{"compound": "α-cristobalite SiO2(101) with 4.9 single silanols per nm²", "system": "band of the O-H stretch of weakly hydrogen-bonded OH bonded to Si (the higher in wavenumber of 2 such; one mode per cell) at the reacting site after the step O-H* + RuCpEt(CO)2 → O-Ru(C5H5)(CO)2* + C2H6, 1.6 nm² cell", "method": "r²SCAN+rVV10", "remark": "not checked against measurements; the product may have lower forms", "infrared intensity (per cell, field normal to the surface) [km/mol]": 57}
{"compound": "bare β-Si3N4(0001)", "system": "band of the umbrella of CH3 bonded to Si (2 modes per cell) at the reacting site after the step SiMe3(NMe2) → SiMe3* + NMe2*, 1.5 nm² cell", "method": "rev-vdW-DF2", "remark": "not checked against measurements; the product may have lower forms", "infrared intensity (per cell, field normal to the surface) [km/mol]": 11}
{"compound": "clean Ge(001)-2×1", "system": "band of the Si-H stretch of SiH3 bonded to Si (the higher in wavenumber of 2 such; one mode per cell) at the reacting site after the step Si2H6(g) → Si2H5* + H* (at neighbouring atoms of two dimers in one row (bare Ge and bare Ge)), 2.6 nm² cell", "method": "r²SCAN+rVV10", "remark": "not checked against measurements; the product may have lower forms", "infrared intensity (per cell, field normal to the surface) [km/mol]": 1.0}
{"compound": "Si(100)-(2×1) with the dangling bond of each dimer atom saturated by H", "system": "band of the skeletal bend at N bonded to two C and Hf (mixed with the skeletal bend at Hf bonded to three N and Si; the 3rd highest in wavenumber of 3 such; 2 modes per cell) at the reacting site after the step Si-H* + Hf(NEt2)4 → Si-Hf(NEt2)3* + HNEt2, 1.2 nm² cell", "method": "r²SCAN+rVV10", "remark": "not checked against measurements; the product may have lower forms", "infrared intensity (per cell, field normal to the surface) [km/mol]": 2.9}
{"compound": "a-InGaZnO₄ (6.9 OH/nm²)", "system": "band of the Si-H stretch of SiH3 bonded to O (the 2nd highest in wavenumber of 3 such; one mode per cell) at the reacting site before the step O-H* + O-SiH3* → (O)2SiH2* + H2 (earlier: SiH3(NiPr2) binds at O-H and loses NiPr2 as HNiPr2), 1.2 nm² cell", "method": "r²SCAN+rVV10", "remark": "not checked against measurements; one small patch, and a learned potential made the glass", "infrared intensity (per cell, field normal to the surface) [km/mol]": 32}
{"compound": "hydroxylated hexagonal La₂O₃(0001) with 10.0 × 10¹⁴ OH per cm²", "system": "band of the O-H stretch of weakly hydrogen-bonded OH bonded to Hf and two La (one mode per cell) at the reacting site before the step O-HfCl3* + H2O → O-HfCl2(OH)* + HCl (earlier: HfCl4 binds at O-H and loses Cl as HCl), 1.2 nm² cell", "method": "r²SCAN+rVV10", "remark": "not checked against measurements; one of several forms of this termination", "infrared intensity (per cell, field normal to the surface) [km/mol]": 6.4}
{"compound": "clean Mo(110)", "system": "band of the N-H stretch of NH bonded to two Mo and N (one mode per cell) at the reacting site after the step N2H4 → NHNH2* + H* (N2H4 dissociates at a bond to H), 1.1 nm² cell", "method": "rev-vdW-DF2", "remark": "not checked against measurements; the product may have lower forms", "infrared intensity (per cell, field normal to the surface) [km/mol]": 1.0}
{"compound": "bare Ir(111)", "system": "band of the umbrella of CH3 bonded to Ga (2 modes per cell) at the reacting site after the step GaMe3 → GaMe2* + Me*, 1.0 nm² cell", "method": "r²SCAN+rVV10", "remark": "not checked against measurements; the product may have lower forms", "infrared intensity (per cell, field normal to the surface) [km/mol]": 6.1}